Computed values

formula; symmetry; method; remark; electron effective mass [mₑ]
MgO2Sr; No. 129; r2SCAN meta-GGA; -; 0.56
BaCu2HfSe4; No. 23; r2SCAN meta-GGA; -; 0.55
Al3GaN5Sc; No. 44; TASK; -; 0.55
Al2B2GaN5; No. 44; optPBE-vdW; -; 0.44
H5KRb4; No. 166; r²SCAN+D3(BJ); doubtful; 0.50
Pb3SeTe3Zn; No. 8; HSE06 hybrid DFT; -; 0.23
BiCd2GaO6; No. 146; MS1; -; 0.13
AgK2LiSeTe; No. 24; BEEF-vdW; -; 0.19
Ba4O8SiSn; No. 6; DFT (PBEsol); -; 0.56
O5SbV; No. 15; HISS; -; 1.28
Se2Sr3Te; No. 164; DFT (PBEsol); -; 0.36
Cd2Pb2SeTe3; No. 6; r2SCAN meta-GGA; -; 0.15
Pt3S8Zr; No. 164; HSE06 hybrid DFT; -; 0.61
AlB5Sb5As; Pm; HISS; doubtful; 0.32
RbTe2Y; No. 160; TASK; -; 0.63
BeHg2MgS4; No. 121; TASK; -; 0.23
Al3AsPSb; No. 8; HSE06 hybrid DFT; doubtful; 0.33
HgMgTe4Zn2; No. 115; M11-L; -; 0.19
AsRbSn; No. 156; HSE06 hybrid DFT; -; 0.10
AsSBr; P63mc; r²SCAN+D3(BJ); -; 1.01
Hg2S5Zn3; No. 160; r2SCAN meta-GGA; -; 0.13
Cd2Pb3S5; No. 166; HSE06 hybrid DFT; doubtful; 0.21
CsI4In2Rb; No. 5; rSCAN; -; 0.57
NbIO4F2; P1; r²SCAN+D3(BJ); -; 1.23